Calculated properties

clean (-111)-oriented monoclinic ZrO2 surface, Ta atom (bonded to 5 N, and to O of the surface) of intact adsorbed Ta(NMe2)5, coverage 0.75 per nm²; HSE06 ΔSCF on r2SCAN+rVV10 geometries (remark: not checked against measurements; partly dissociated, with a bond stretched by over 18%; less sure for a transition metal in a compound); Ta 4f7/2 XPS shift relative to Ta bonded to 5 N in pentakis(dimethylamido)tantalum vapor: 0.88 eV